Calculated properties

HSE06 predicts that the point defect V_Ge^{×} in GeSi7 (Pmn2_1) (32-atom supercell, Si-rich conditions) (remark: doubtful: it includes the strain energy of another functional's geometry) has a defect formation energy of 3.84 eV.
optB88-vdW gives a neutral W-on-Mo antisite in W2MoGe2Si4 (I4mm) (36-atom cell, from the pure elements) (remark: doubtful: it includes the strain energy of another functional's geometry) a defect formation energy of 0.58 eV.
r2SCAN gives the point defect Ga_P^{×} (site 2 of 3) in In5GaP3As3 (Pm) (pure-element reservoirs, 24-atom supercell) (remark: doubtful) a defect formation energy of 2.11 eV.
PET-MAD-S 1.6 (machine-learned potential) gives the point defect V_Mg^{×} in MgSc2Ge2 (P4/mbm) (pure-element reservoirs, 30-atom supercell) a defect formation energy of 1.47 eV.
LDA predicts that a neutral Sb-on-Ge antisite (site 2 of 2) in La8Ge5Sb (I-4) (28-atom cell, from the pure elements) (remark: doubtful: it includes the strain energy of another functional's geometry) has a defect formation energy of -0.98 eV.
r²SCAN+D3(BJ)-ATM predicts that the point defect V_Ga^{×} (site 5 of 7) in Ga7NP2As4 (P1) (pure-element reservoirs, 28-atom supercell) has a defect formation energy of 4.33 eV.
optB88-vdW predicts that the point defect Zn_Cd^{×} (site 1 of 3) in MgCd3Zn2Se6 (P3m1) (pure-element reservoirs, 48-atom supercell) (remark: doubtful: it includes the strain energy of another functional's geometry) has a defect formation energy of -0.34 eV.
r²SCAN+D3(BJ) gives a neutral W vacancy (next to 4 S and 2 Se) in TaW3S7Se (Pm) (24-atom cell, from the pure elements) a defect formation energy of 5.63 eV.
PBEsol gives the point defect V_In^{×} (next to 2 In and 4 Sb) in In6AsSb5 (P4mm) (pure-element reservoirs, 24-atom supercell) (remark: doubtful) a defect formation energy of 0.33 eV.
PBEsol predicts that a neutral O vacancy (next to 1 Ta) in Ba2TaO4 (I4/mmm) (35-atom cell, from the pure elements) has a defect formation energy of 6.30 eV.
PBEsol+D3(BJ) predicts that the point defect In_Ga^{×} (site 2 of 2) in InGa2P3 (Pmn2_1) (pure-element reservoirs, 24-atom supercell) (remark: doubtful: it includes the strain energy of another functional's geometry) has a defect formation energy of 0.36 eV.
HSE06 gives a neutral Cd vacancy (site 4 of 6) in Cd3HgS4 (P1) (32-atom cell, from the pure elements) (remark: doubtful: it includes the strain energy of another functional's geometry) a defect formation energy of 5.24 eV.
r2SCAN gives a neutral Pt vacancy (site 1 of 3) in Pt5Cu (Cmmm) (36-atom cell, Pt-rich) a defect formation energy of 1.33 eV.
r2SCAN gives the point defect Sb_i^{×} in Ta2Ir2AlSb (Fdd2) (pure-element reservoirs, 24-atom supercell) a defect formation energy of 3.76 eV.
PET-OMat-S (machine-learned potential) predicts that the point defect Hg_S^{×} (site 5 of 6) in Cd4HgZnS6 (P3m1) (pure-element reservoirs, 36-atom supercell) has a defect formation energy of 3.24 eV.
r2SCAN gives the point defect Va_Ti^{×} in Ti2V3Fe (R-3m) (pure-element reservoirs, 24-atom supercell) a defect formation energy of 4.91 eV.
AM05 gives the point defect V_Ca^{×} (site 2 of 2) in SrCa2YSe4 (P2/m) (pure-element reservoirs, 32-atom supercell) (remark: doubtful: it includes the strain energy of another functional's geometry) a defect formation energy of 2.10 eV.
r²SCAN-L predicts that the point defect V_Ga^{×} in CdGa2SiO6 (P-3m1) (pure-element reservoirs, 40-atom supercell) (remark: doubtful: it includes the strain energy of another functional's geometry) has a defect formation energy of 7.71 eV.
HSE06+D3(BJ) gives a neutral Se-on-S antisite (site 3 of 4) in W3MoS4Se2Te2 (P3m1) (48-atom cell, from the pure elements) (remark: doubtful: it includes the strain energy of another functional's geometry) a defect formation energy of 0.33 eV.
MACE-MPA-0 (machine-learned potential) gives the point defect V_Ru^{×} (site 2 of 2) in Ru3CoRh2Al6 (Cmmm) (pure-element reservoirs, 36-atom supercell) a defect formation energy of 1.65 eV.
r²SCAN+rVV10 predicts that the point defect V_S^{×} in Li2PbSnS2Se2 (C2) (pure-element reservoirs, 32-atom supercell) has a defect formation energy of 1.77 eV.
r2SCAN gives a neutral Ge vacancy in Sn2GeTe4 (P-1) (35-atom cell, from the pure elements) a defect formation energy of 0.05 eV.
PBEsol predicts that the point defect Bi_Se^{×} (site 5 of 6) in β-KP2BiSe6 (pure-element reservoirs, 40-atom supercell) has a defect formation energy of 1.45 eV.
PET-OMat-S (machine-learned potential) gives the point defect V_Pt^{×} (site 3 of 4) in FePt9Ga2 (P4/mmm) (pure-element reservoirs, 48-atom supercell) (remark: not the ground state) a defect formation energy of 0.99 eV.